Relaxed structures from a DFT study of interstitial H in amorphous In-Sn-Zn oxide (In:Sn:Zn = 4:1:1)

They can include metastable forms and reference structures, such as a clean host or a free molecule. Learned potentials proposed many of the starting structures, and made any amorphous part.

A periodic cell (HIn40O90Sn10Zn10, charge +1), relaxed in r2SCAN:
151
Lattice="12.4089 0 0 0 12.4089 0 0 0 12.4089" pbc="T T T"
In 11.486 1.193 0.362
O 8.335 5.856 0.442
O 1.734 2.137 0.491
In 9.823 4.351 0.638
In 5.045 0.124 0.724
In 5.407 8.334 0.662
O 7.332 0.236 0.767
O 1.725 4.848 0.808
In 3.35 3.439 0.949
In 0.842 10.873 0.886
O 11.562 3.278 1.155
Sn 2.208 8.046 1.205
Zn 8.683 7.731 1.357
O 9.678 10.333 1.386
O 2.888 11.609 1.4
O 6.549 3.383 1.507
O 5.68 6.478 1.627
O 10.66 7.3 1.644
In 8.147 1.919 1.701
O 0.075 0.147 1.893
O 4.191 1.728 1.878
O 10.064 1.19 2.031
O 3.878 8.902 2.041
O 7.182 8.874 1.991
In 7.65 10.917 1.974
O 0.721 9.182 2.136
In 2.053 0.94 2.222
In 7.228 5.236 2.242
O 5.658 11.66 2.639
O 9.138 3.97 2.773
O 3.626 4.295 2.908
O 2.248 6.807 2.87
In 11.085 9.02 2.897
In 1.492 4.736 3.017
In 11.536 2.532 3.124
In 3.731 10.75 3.147
In 4.378 6.309 3.18
O 8.393 6.634 3.187
In 5.341 2.928 3.393
Zn 10.289 12.215 3.377
O 1.294 2.533 3.48
O 7.256 1.798 3.638
O 11.879 4.505 3.812
In 10.181 5.814 3.809
O 8.347 11.621 3.88
O 5.987 4.926 3.988
In 7.367 8.209 4.11
O 9.42 8.842 4.117
O 11.37 10.782 4.127
O 2.192 12.21 4.082
O 11.652 7.285 4.329
O 2.528 9.349 4.42
O 5.275 7.636 4.595
In 6.349 12.385 4.558
O 10.572 1.519 4.686
O 4.422 1.649 4.755
In 1.372 7.564 4.772
Zn 2.4 1.63 4.865
In 8.71 2.83 4.928
O 4.814 10.844 5.019
O 1.618 5.458 5.09
In 0.874 10.83 5.068
In 9.226 10.373 5.494
O 9.889 4.632 5.649
Sn 4.167 9.024 5.618
O 7.262 9.521 5.716
O 6.763 3.101 5.875
In 12.202 4.595 6.031
In 6.441 5.258 6.035
O 8.095 6.595 6.149
Zn 11.02 7.969 6.068
O 0.341 8.925 6.118
O 0.28 0.017 6.435
O 2.994 7.57 6.541
O 6.474 0.472 6.638
Zn 2.955 5.563 6.613
Sn 10.98 1.118 6.738
In 4.72 2.323 6.683
O 2.494 2.018 6.786
O 4.559 4.524 6.831
O 2.354 10.705 6.797
O 9.659 11.893 6.803
O 9.335 2.279 6.901
O 12.152 2.793 7.131
O 9.724 8.889 7.095
O 11.271 6.205 7.332
In 7.479 8.254 7.415
O 4.991 9.323 7.366
Sn 2.069 0.11 7.495
O 1.362 4.935 7.597
Sn 9.289 5.489 7.551
In 5.62 11.255 7.647
Zn 1.427 9.235 7.682
In 7.5 2.253 7.779
O 7.591 4.473 7.88
O 5.918 6.856 7.902
O 4.006 0.268 8.063
In 1.407 3.067 8.536
O 7.393 10.097 8.508
O 5.574 2.641 8.65
In 4.129 7.863 8.71
O 10.802 0.702 8.797
In 8.879 11.624 8.768
In 5.566 4.946 8.866
Zn 10.241 8.531 8.918
In 0.4 6.167 8.972
O 8.848 7.032 8.959
O 1.067 0.75 9.101
O 1.807 7.884 9.116
O 10.134 4.276 9.19
O 0.73 10.364 9.283
O 3.812 5.926 9.42
O 8.301 1.233 9.511
O 6.046 12.085 9.62
O 10.395 10.382 9.68
Sn 4.692 1.179 9.825
O 3.028 2.457 9.789
O 4.344 9.554 9.886
Sn 11.928 11.874 9.893
H 10.372 4.841 9.959
O 11.672 7.665 9.998
In 10.017 2.313 10.12
O 1.165 4.71 10.305
O 6.888 4.985 10.465
In 6.346 10.021 10.466
Sn 0.889 8.887 10.644
In 7.95 6.713 10.879
O 11.914 2.366 11.017
O 8.133 11.004 11.016
In 1.885 1.26 11.079
O 3.659 0.11 11.248
Zn 7.456 0.476 11.177
In 2.909 5.619 11.274
O 6.514 8.098 11.288
Zn 3.646 10.553 11.365
O 10.459 12.319 11.431
O 5.827 1.663 11.471
O 0.618 12.104 11.577
O 10.999 5.394 11.666
O 9.404 8.231 11.722
In 6.417 3.619 11.85
O 4.379 4.204 11.805
Sn 9.851 10.346 11.783
O 8.758 2.808 12.044
Zn 0.281 4.074 12.024
O 11.772 9.563 11.989
O 0.85 7.325 12.108
Sn 11.222 7.331 12.116
O 2.11 9.636 12.053
O 3.549 7.266 12.349
O 5.392 10.508 12.376

A periodic cell (HIn40O90Sn10Zn10, charge +1), relaxed in HSE06:
151
Lattice="12.4089 0 0 0 12.4089 0 0 0 12.4089" pbc="T T T"
In 11.472 1.202 0.364
O 8.355 5.881 0.445
O 1.728 2.13 0.477
In 9.822 4.351 0.63
In 5.04 0.147 0.713
In 5.403 8.336 0.678
O 7.317 0.257 0.752
O 1.668 4.848 0.89
In 0.844 10.861 0.861
In 3.277 3.461 0.979
O 11.542 3.262 1.166
Sn 2.201 8.035 1.21
Zn 8.695 7.773 1.357
O 9.616 10.335 1.352
O 2.882 11.616 1.389
O 6.585 3.404 1.481
O 5.691 6.487 1.642
O 10.658 7.36 1.63
In 8.161 1.922 1.673
O 0.078 0.135 1.847
O 4.186 1.754 1.848
O 10.062 1.185 2.047
O 3.863 8.918 2.009
O 7.174 8.892 2.011
In 7.625 10.939 1.962
O 0.724 9.175 2.108
In 2.033 0.931 2.199
In 7.254 5.256 2.231
O 5.65 11.703 2.621
O 9.15 4.004 2.756
O 3.623 4.3 2.927
O 2.268 6.816 2.892
In 11.109 8.995 2.936
In 11.541 2.527 3.125
In 1.479 4.746 3.055
In 3.727 10.749 3.119
In 4.387 6.289 3.177
O 8.403 6.642 3.216
In 5.35 2.92 3.334
Zn 10.271 12.197 3.389
O 1.294 2.525 3.46
O 7.27 1.807 3.614
In 10.165 5.778 3.843
O 11.867 4.479 3.852
O 8.318 11.605 3.889
O 6.015 4.89 3.958
In 7.366 8.225 4.092
O 9.425 8.87 4.136
O 11.413 10.777 4.085
O 2.201 12.216 4.057
O 11.641 7.258 4.334
O 2.524 9.357 4.414
In 6.326 12.393 4.544
O 5.28 7.628 4.567
O 10.578 1.518 4.689
O 4.446 1.685 4.74
Zn 2.424 1.628 4.84
In 1.387 7.562 4.791
In 8.726 2.78 4.928
O 4.837 10.795 4.94
O 1.592 5.451 5.109
In 0.885 10.843 5.056
In 9.176 10.364 5.519
Sn 4.174 9.007 5.58
O 9.86 4.605 5.67
O 7.252 9.465 5.737
O 6.799 3.061 5.883
In 6.507 5.179 5.978
In 12.198 4.587 6.052
Zn 11.024 7.964 6.075
O 0.342 8.915 6.108
O 8.081 6.549 6.199
O 0.279 0.047 6.41
O 3 7.551 6.475
O 6.433 0.445 6.621
Zn 2.968 5.564 6.623
Sn 10.981 1.106 6.746
In 4.74 2.344 6.661
O 2.522 2.01 6.772
O 4.624 4.567 6.812
O 2.307 10.739 6.773
O 9.669 11.864 6.812
O 9.321 2.227 6.894
O 12.153 2.788 7.136
O 9.715 8.862 7.115
O 11.272 6.164 7.349
In 7.521 8.24 7.438
O 4.866 9.381 7.356
Sn 2.058 0.123 7.488
O 1.377 4.918 7.619
Sn 9.29 5.465 7.578
Zn 1.416 9.261 7.676
In 5.604 11.254 7.679
In 7.499 2.239 7.793
O 7.585 4.455 7.896
O 5.961 6.966 8.049
O 3.975 0.235 8.095
In 1.416 3.045 8.514
O 7.377 10.102 8.505
O 5.559 2.625 8.617
In 4.15 7.899 8.737
O 10.812 0.687 8.798
In 5.606 5.005 8.833
In 8.883 11.607 8.774
Zn 10.244 8.514 8.948
In 0.434 6.173 8.977
O 8.869 6.991 8.987
O 1.061 0.747 9.087
O 1.819 7.901 9.111
O 10.105 4.246 9.207
O 0.711 10.353 9.283
O 3.829 5.941 9.394
O 8.318 1.22 9.496
O 6.036 12.096 9.627
O 10.395 10.383 9.679
Sn 4.678 1.181 9.808
O 3.007 2.446 9.776
O 4.383 9.553 9.926
Sn 11.929 11.866 9.896
H 10.364 4.814 9.959
O 11.699 7.655 9.996
In 10.024 2.287 10.138
O 1.182 4.752 10.338
O 6.845 5.005 10.495
In 6.362 10.029 10.491
Sn 0.889 8.888 10.643
In 7.94 6.717 10.893
O 11.913 2.362 11.024
O 8.149 11.019 10.989
In 1.881 1.254 11.073
Zn 7.437 0.488 11.157
In 2.927 5.635 11.24
O 3.667 0.132 11.251
O 6.555 8.129 11.349
O 5.819 1.692 11.434
Zn 3.656 10.568 11.385
O 10.483 12.308 11.434
O 0.64 12.088 11.548
O 11.003 5.411 11.694
O 9.426 8.24 11.686
O 4.315 4.205 11.843
Sn 9.851 10.35 11.774
In 6.33 3.641 11.853
O 8.815 2.786 12.047
Zn 0.273 4.093 12.046
O 2.114 9.625 12.037
O 11.771 9.575 11.971
O 0.841 7.346 12.116
Sn 11.225 7.346 12.116
O 3.537 7.24 12.37
O 5.408 10.53 12.39

A periodic cell (HIn40O90Sn10Zn10, charge -1), relaxed in r2SCAN:
151
Lattice="12.4089 0 0 0 12.4089 0 0 0 12.4089" pbc="T T T"
Zn 0.403 4.176 0.024
O 5.314 10.569 0.074
In 11.288 1.268 0.221
O 1.576 2.324 0.413
O 8.35 5.722 0.409
In 4.962 0.24 0.756
O 7.141 0.403 0.752
In 5.453 8.331 0.812
In 0.861 10.912 0.763
O 11.385 3.4 1.118
In 3.241 3.607 1.095
O 1.627 4.982 1.259
Zn 8.676 7.542 1.296
Sn 2.249 8.026 1.275
O 2.795 11.736 1.379
O 10.057 10.364 1.47
O 10.655 7.349 1.552
O 6.299 3.388 1.695
O 5.764 6.453 1.742
In 7.563 10.922 1.674
O 12.348 0.122 1.762
O 9.971 1.192 1.893
O 3.974 1.779 1.904
In 8.001 1.936 1.863
O 7.315 8.842 2.011
O 3.87 9.001 2.025
O 0.801 9.248 2.049
In 1.844 1.036 2.204
In 7.354 5.102 2.304
O 5.638 11.63 2.635
In 11.197 8.954 2.821
Zn 10.48 11.948 2.76
O 8.957 3.601 2.946
O 2.394 6.865 3.011
In 11.14 2.772 3.077
O 3.584 4.288 3.102
In 3.692 10.855 3.12
O 8.453 6.576 3.196
In 1.441 4.765 3.319
In 4.46 6.235 3.31
O 1.055 2.564 3.508
In 5.227 2.808 3.476
O 8.453 11.483 3.572
O 7.069 1.563 3.785
O 6.029 4.836 4.023
O 2.124 12.264 4.033
O 11.7 4.577 4.067
O 11.933 7.377 4.115
O 11.384 10.746 4.087
In 10.184 6.063 4.202
In 7.421 8.174 4.156
O 9.639 8.55 4.306
O 2.535 9.433 4.408
O 10.431 1.587 4.638
O 5.29 7.747 4.577
In 6.585 11.96 4.631
Zn 2.173 1.684 4.907
O 4.129 1.856 4.908
In 8.564 2.697 4.942
In 1.476 7.586 4.853
In 0.912 10.81 5.032
O 4.763 10.917 5.036
In 9.402 10.431 5.224
O 1.671 5.463 5.327
O 9.038 4.692 5.533
O 7.374 9.776 5.537
Sn 4.172 9.107 5.638
In 6.662 5.084 5.937
O 6.627 2.906 5.996
Zn 11.028 8.214 5.952
In 12.297 4.692 6.179
O 7.79 6.875 6.169
O 0.378 9 6.167
O 0.435 0.025 6.344
Sn 11.072 1.084 6.494
O 10.916 6.294 6.492
O 2.96 7.69 6.531
O 9.792 11.921 6.56
In 4.527 2.642 6.741
O 6.861 0.066 6.792
O 2.418 2.04 6.889
O 12.151 2.755 6.888
O 4.64 4.8 6.892
O 2.538 10.646 6.852
O 9.377 2.246 7.073
O 9.704 9.096 7.106
Zn 2.897 5.804 7.231
O 5.256 9.207 7.302
Sn 9.213 5.627 7.439
In 7.514 8.53 7.424
Sn 2.19 0.048 7.501
In 7.382 1.971 7.739
Zn 1.596 9.119 7.677
O 7.563 4.566 7.871
O 1.127 5.046 7.944
In 5.599 11.208 7.95
O 4.121 0.329 8.07
In 1.321 2.956 8.49
In 8.969 11.693 8.47
O 10.959 0.6 8.593
O 5.579 2.699 8.624
O 10.487 4.546 8.653
O 7.483 10.208 8.744
In 5.714 5.053 8.847
O 6.351 7.202 8.771
O 9.067 7.073 8.903
Zn 10.376 8.589 8.87
In 4.442 8.075 9.014
O 1.195 0.534 9.125
In 10.181 2.511 9.186
O 3.859 5.994 9.229
O 2.286 8.13 9.23
O 0.603 10.243 9.219
O 8.436 1.22 9.457
In 12.134 5.488 9.582
O 3.056 2.5 9.744
H 0.049 2.852 9.703
O 4.595 10.017 9.723
O 10.249 10.402 9.666
O 6.192 12.282 9.806
Sn 4.725 1.287 9.864
O 11.834 7.604 9.878
Sn 11.929 11.796 9.859
O 6.881 5.024 10.541
In 7.79 6.893 10.619
Sn 1.01 8.807 10.578
In 6.497 10.246 10.723
O 1.265 4.733 10.761
In 1.952 1.331 11.066
O 10.81 2.693 11.125
In 2.978 5.787 11.13
O 3.67 0.171 11.257
Zn 7.559 1.008 11.262
O 6.437 8.221 11.39
Zn 3.689 10.617 11.351
O 10.449 12.215 11.36
O 5.676 1.883 11.52
O 11.096 5.508 11.513
O 9.424 8.21 11.63
O 0.541 12.308 11.551
Sn 9.931 10.294 11.82
O 4.257 4.372 11.938
O 11.845 9.542 11.859
O 8.058 10.766 11.939
In 6.278 3.806 12.038
O 2.151 9.709 11.958
O 0.907 7.353 12.138
Sn 11.259 7.404 12.081
O 8.203 2.778 12.238
O 3.597 7.333 12.346
In 9.743 4.15 12.351

A periodic cell (HIn40O90Sn10Zn10, charge -1), relaxed in HSE06:
151
Lattice="12.4089 0 0 0 12.4089 0 0 0 12.4089" pbc="T T T"
Zn 0.396 4.185 0.035
O 5.343 10.585 0.088
In 11.268 1.268 0.218
O 1.58 2.32 0.401
O 8.365 5.708 0.431
In 4.948 0.264 0.749
O 7.119 0.421 0.742
In 0.864 10.905 0.747
In 5.456 8.312 0.818
O 11.365 3.373 1.11
In 3.21 3.612 1.103
O 1.596 4.96 1.304
Zn 8.69 7.541 1.296
Sn 2.255 8.026 1.277
O 2.777 11.743 1.378
O 10.666 7.37 1.54
O 10.122 10.345 1.476
O 12.349 0.123 1.73
O 6.314 3.405 1.691
In 7.479 10.927 1.663
O 5.779 6.456 1.758
O 9.963 1.183 1.901
O 3.965 1.795 1.891
In 7.998 1.936 1.856
O 7.317 8.845 2.021
O 3.871 9.012 1.998
O 0.811 9.246 2.032
In 1.827 1.034 2.193
In 7.369 5.107 2.314
O 5.597 11.671 2.618
Zn 10.506 11.922 2.72
In 11.214 8.946 2.83
O 8.952 3.589 2.951
O 2.414 6.873 3.007
In 11.121 2.777 3.075
O 3.589 4.3 3.097
In 3.672 10.85 3.101
O 8.471 6.572 3.22
In 1.442 4.75 3.344
In 4.47 6.226 3.307
In 5.225 2.821 3.448
O 1.063 2.559 3.503
O 8.382 11.452 3.563
O 7.059 1.579 3.774
O 6.039 4.831 4.03
O 2.117 12.261 4.02
O 11.691 4.56 4.082
O 11.931 7.361 4.104
O 11.387 10.748 4.092
In 10.193 6.052 4.226
In 7.439 8.176 4.15
O 9.655 8.569 4.321
O 2.535 9.429 4.405
O 5.304 7.736 4.562
In 6.543 11.99 4.603
O 10.423 1.618 4.656
In 1.47 7.59 4.837
Zn 2.189 1.67 4.899
O 4.141 1.901 4.904
In 8.561 2.702 4.938
In 0.914 10.82 5.044
O 4.771 10.87 4.974
In 9.378 10.448 5.208
O 1.644 5.468 5.324
O 9.035 4.685 5.548
Sn 4.183 9.083 5.602
O 7.386 9.731 5.557
In 6.699 5.075 5.931
O 6.661 2.908 6.008
Zn 11.016 8.226 5.957
O 0.377 8.992 6.146
In 12.291 4.685 6.191
O 7.806 6.864 6.198
O 0.419 0.05 6.334
Sn 11.059 1.085 6.498
O 10.907 6.283 6.486
O 2.965 7.684 6.497
O 9.764 11.928 6.558
O 6.773 0.06 6.743
In 4.543 2.679 6.722
O 2.483 10.682 6.816
O 2.439 2.025 6.895
O 12.143 2.753 6.9
O 4.661 4.812 6.9
O 9.371 2.23 7.09
O 9.71 9.102 7.137
Zn 2.897 5.816 7.229
O 5.214 9.23 7.291
In 7.529 8.541 7.417
Sn 2.169 0.058 7.51
Sn 9.215 5.628 7.451
In 7.371 1.895 7.716
Zn 1.586 9.143 7.664
O 7.561 4.595 7.881
O 1.131 5.029 7.946
In 5.597 11.202 7.972
O 4.079 0.263 8.127
In 1.322 2.944 8.481
In 9.015 11.656 8.487
O 10.96 0.578 8.6
O 5.577 2.657 8.584
O 10.49 4.539 8.658
O 7.486 10.222 8.741
In 5.734 5.093 8.832
O 6.357 7.247 8.776
O 9.076 7.051 8.925
Zn 10.376 8.575 8.902
In 4.439 8.096 8.991
O 1.179 0.533 9.127
In 10.169 2.495 9.175
O 3.882 6.021 9.231
O 2.294 8.163 9.215
O 0.587 10.236 9.229
O 8.437 1.185 9.434
In 12.138 5.466 9.596
O 3.047 2.48 9.74
H 0.078 2.874 9.724
O 10.256 10.393 9.693
Sn 4.716 1.281 9.849
O 4.635 9.997 9.754
O 6.183 12.281 9.81
O 11.858 7.582 9.888
Sn 11.934 11.788 9.875
O 6.834 5.067 10.561
In 7.783 6.909 10.61
Sn 1.019 8.802 10.575
In 6.521 10.254 10.742
O 1.277 4.773 10.783
In 1.956 1.322 11.066
O 10.782 2.678 11.111
In 3.009 5.785 11.121
Zn 7.538 1.036 11.245
O 3.683 0.185 11.273
O 6.482 8.239 11.43
Zn 3.712 10.621 11.365
O 10.473 12.193 11.377
O 5.676 1.913 11.477
O 11.108 5.505 11.533
O 0.555 12.302 11.541
O 9.452 8.208 11.623
O 11.857 9.537 11.843
Sn 9.948 10.283 11.847
O 2.158 9.713 11.938
In 6.267 3.815 12.04
O 4.247 4.377 11.972
O 8.078 10.752 11.973
O 0.912 7.372 12.149
Sn 11.276 7.405 12.081
O 8.195 2.793 12.237
In 9.742 4.146 12.342
O 3.593 7.319 12.358

A periodic cell (HIn40O90Sn10Zn10, charge -1), relaxed in r2SCAN:
151
Lattice="12.4089 0 0 0 12.4089 0 0 0 12.4089" pbc="T T T"
Zn 0.411 4.188 0.004
In 9.626 4.281 0.024
O 3.618 7.28 0.013
In 11.165 1.408 0.139
O 5.355 10.647 0.092
H 8.071 3.234 0.318
O 8.286 5.861 0.431
O 1.564 2.35 0.465
O 7.21 0.518 0.747
In 0.864 10.905 0.732
In 4.985 0.32 0.769
In 5.442 8.346 0.855
O 11.339 3.417 1.031
In 3.176 3.638 1.156
O 1.562 5.002 1.31
Zn 8.661 7.635 1.32
Sn 2.241 8.038 1.283
O 9.962 10.391 1.414
O 2.786 11.74 1.378
O 10.632 7.377 1.541
O 12.305 0.173 1.611
In 7.562 10.976 1.628
O 6.282 3.412 1.742
O 5.748 6.476 1.803
O 9.958 1.258 1.905
O 3.972 1.817 1.926
In 7.99 1.968 1.99
O 7.296 8.905 2.026
O 3.863 9.023 2.038
O 0.786 9.267 2.055
In 1.806 1.033 2.174
In 7.333 5.147 2.355
O 5.649 11.709 2.618
Zn 10.501 11.964 2.647
In 11.197 8.941 2.822
O 8.959 3.659 2.997
O 2.373 6.89 3.042
In 11.153 2.801 3.056
In 3.698 10.883 3.102
O 3.554 4.32 3.155
O 8.454 6.618 3.221
In 1.407 4.807 3.367
In 4.432 6.267 3.366
O 1.036 2.583 3.491
In 5.2 2.845 3.519
O 8.435 11.551 3.526
O 7.066 1.616 3.856
O 11.373 10.775 3.993
O 2.109 12.293 4.008
O 11.687 4.576 4.114
O 6.016 4.861 4.069
O 11.919 7.357 4.112
In 7.382 8.182 4.195
In 10.171 6.075 4.251
O 9.653 8.572 4.336
O 2.497 9.457 4.399
O 5.241 7.798 4.603
In 6.572 11.984 4.633
O 10.463 1.663 4.66
Zn 2.186 1.727 4.874
O 4.145 1.846 4.936
In 1.446 7.606 4.879
In 8.589 2.729 5.027
In 0.877 10.825 4.97
O 4.747 10.933 4.996
In 9.379 10.479 5.136
O 1.645 5.482 5.384
O 7.369 9.823 5.518
O 9.056 4.731 5.597
Sn 4.111 9.164 5.666
In 6.652 5.104 5.989
Zn 10.981 8.252 5.999
O 6.645 2.928 6.066
O 7.742 6.921 6.149
O 0.339 9.039 6.148
In 12.289 4.674 6.239
O 0.44 0.027 6.285
Sn 11.07 1.09 6.505
O 9.777 11.939 6.477
O 10.936 6.318 6.572
O 2.926 7.705 6.555
O 6.829 0.062 6.769
In 4.528 2.632 6.784
O 2.394 2.08 6.857
O 4.631 4.801 6.922
O 2.597 10.624 6.854
O 12.124 2.75 7.017
O 9.381 2.249 7.101
O 9.668 9.148 7.161
Zn 2.879 5.786 7.255
O 5.241 9.233 7.31
Sn 2.241 0.07 7.388
In 7.491 8.546 7.428
Sn 9.25 5.589 7.517
Zn 1.571 9.129 7.676
In 7.402 1.911 7.778
O 7.556 4.622 7.913
O 4.143 0.405 8.034
O 1.115 4.968 8.004
In 5.584 11.238 7.967
In 9.039 11.581 8.397
O 10.965 0.506 8.541
In 1.25 2.881 8.569
O 5.603 2.718 8.656
O 10.503 4.483 8.718
O 6.348 7.237 8.834
O 7.453 10.21 8.751
In 5.718 5.05 8.888
O 9.082 7.049 8.945
Zn 10.376 8.57 8.901
O 1.255 0.514 9.007
In 4.414 8.097 9.005
O 3.877 6.001 9.245
O 2.269 8.084 9.237
O 0.59 10.162 9.163
In 10.298 2.415 9.334
O 8.46 1.033 9.398
In 12.121 5.488 9.611
O 10.291 10.386 9.674
O 3.027 2.537 9.752
O 4.545 10.026 9.769
Sn 12.048 11.799 9.8
O 6.102 12.277 9.826
Sn 4.697 1.347 9.898
O 11.834 7.594 9.91
O 12.344 2.474 10.228
O 6.887 5.018 10.603
In 7.779 6.914 10.648
Sn 1.032 8.808 10.596
In 6.467 10.227 10.721
O 1.269 4.789 10.778
In 1.819 1.411 11.061
In 2.977 5.822 11.129
Zn 7.568 0.713 11.151
O 3.67 0.309 11.339
O 9.761 2.523 11.327
O 10.658 12.221 11.334
Zn 3.664 10.736 11.402
O 0.826 12.046 11.4
O 5.858 1.928 11.459
O 11.048 5.511 11.533
O 6.471 8.258 11.469
O 9.412 8.27 11.618
Sn 9.95 10.338 11.765
O 8.092 10.989 11.773
O 11.85 9.525 11.873
O 4.186 4.341 11.958
O 2.216 9.64 11.993
In 6.186 3.856 12.098
Sn 11.247 7.429 12.071
O 0.901 7.348 12.159

A periodic cell (HIn40O90Sn10Zn10, charge -1), relaxed in HSE06:
151
Lattice="12.4089 0 0 0 12.4089 0 0 0 12.4089" pbc="T T T"
Zn 0.386 4.216 0.042
In 9.623 4.268 0.015
O 3.617 7.279 0.026
O 5.388 10.686 0.105
In 11.117 1.396 0.159
H 8.087 3.209 0.303
O 1.549 2.364 0.442
O 8.298 5.844 0.453
In 4.946 0.368 0.743
O 7.173 0.547 0.721
In 0.878 10.91 0.696
In 5.445 8.303 0.867
O 11.307 3.387 1.043
In 3.121 3.667 1.17
Zn 8.673 7.639 1.319
Sn 2.252 8.048 1.295
O 1.509 4.995 1.38
O 10.069 10.352 1.44
O 2.769 11.765 1.364
O 10.635 7.4 1.526
O 12.313 0.175 1.582
In 7.414 10.983 1.604
O 6.308 3.43 1.732
O 5.765 6.464 1.829
O 9.944 1.231 1.926
O 3.949 1.859 1.902
In 7.984 1.951 1.992
O 7.292 8.903 2.043
O 3.873 9.047 2.006
O 0.813 9.291 2.035
In 1.786 1.046 2.153
In 7.365 5.148 2.374
O 5.575 11.787 2.595
Zn 10.579 11.934 2.586
In 11.236 8.932 2.827
O 8.949 3.634 3.001
O 2.411 6.906 3.043
In 11.129 2.811 3.072
In 3.667 10.889 3.076
O 3.549 4.333 3.164
O 8.475 6.624 3.258
In 1.388 4.806 3.41
In 4.444 6.253 3.376
O 1.039 2.58 3.485
In 5.191 2.867 3.477
O 8.301 11.515 3.5
O 7.049 1.64 3.846
O 11.965 7.317 4.025
O 11.377 10.781 3.998
O 2.098 12.289 3.984
O 11.666 4.561 4.146
O 6.032 4.852 4.078
In 7.391 8.174 4.202
In 10.199 6.111 4.295
O 9.714 8.583 4.396
O 2.493 9.455 4.392
O 5.255 7.782 4.603
In 6.498 12.047 4.602
O 10.442 1.668 4.671
Zn 2.209 1.705 4.857
O 4.177 1.87 4.918
In 1.437 7.611 4.864
O 4.759 10.883 4.928
In 8.594 2.737 5.028
In 0.884 10.829 4.979
In 9.336 10.523 5.061
O 1.611 5.491 5.397
O 7.401 9.758 5.549
O 9.054 4.725 5.608
Sn 4.114 9.146 5.636
In 6.691 5.085 5.987
O 6.696 2.918 6.086
Zn 10.94 8.324 6.072
O 0.329 9.029 6.128
O 7.77 6.901 6.201
O 0.434 0.03 6.28
In 12.258 4.686 6.266
Sn 11.066 1.071 6.498
O 10.906 6.344 6.53
O 2.925 7.703 6.522
O 9.764 11.92 6.46
O 6.742 0.057 6.727
O 2.438 2.032 6.842
In 4.563 2.647 6.754
O 2.556 10.638 6.808
O 4.651 4.798 6.922
O 12.143 2.732 6.957
O 9.396 2.221 7.127
Zn 2.877 5.79 7.239
O 9.652 9.165 7.28
O 5.205 9.253 7.298
Sn 2.227 0.053 7.407
In 7.497 8.562 7.429
Sn 9.239 5.611 7.516
Zn 1.564 9.137 7.663
In 7.409 1.832 7.766
O 7.555 4.646 7.926
O 1.117 4.952 8.006
In 5.589 11.227 7.999
O 4.106 0.327 8.094
In 9.095 11.508 8.393
O 10.974 0.468 8.538
In 1.266 2.859 8.492
O 5.605 2.669 8.613
O 10.53 4.49 8.66
O 6.358 7.275 8.843
O 7.446 10.225 8.763
In 5.732 5.073 8.87
O 1.233 0.507 9.004
O 9.096 6.995 9.002
In 4.421 8.113 8.988
Zn 10.359 8.531 9.003
O 3.901 6.021 9.243
O 2.288 8.112 9.226
O 0.587 10.154 9.179
In 10.313 2.408 9.29
O 8.468 0.976 9.376
In 12.133 5.416 9.646
O 3.019 2.533 9.719
O 10.302 10.377 9.727
O 4.593 10.005 9.797
Sn 12.042 11.777 9.818
Sn 4.679 1.343 9.878
O 11.869 7.549 9.938
O 6.091 12.278 9.851
O 12.359 2.57 10.12
O 6.825 5.051 10.625
Sn 1.045 8.793 10.595
In 7.765 6.914 10.652
In 6.496 10.227 10.746
O 1.288 4.843 10.84
In 1.796 1.455 11.03
Zn 7.531 0.738 11.123
In 3.014 5.831 11.118
O 3.655 0.336 11.332
O 9.808 2.536 11.284
O 5.839 1.966 11.417
Zn 3.691 10.751 11.4
O 0.811 12.096 11.395
O 10.661 12.206 11.361
O 6.511 8.269 11.515
O 11.064 5.498 11.568
O 9.451 8.265 11.603
Sn 9.97 10.325 11.813
O 11.874 9.527 11.853
O 8.106 10.937 11.856
O 4.165 4.359 12.004
O 2.227 9.656 11.961
In 6.154 3.866 12.106
Sn 11.272 7.423 12.074
O 0.913 7.376 12.189
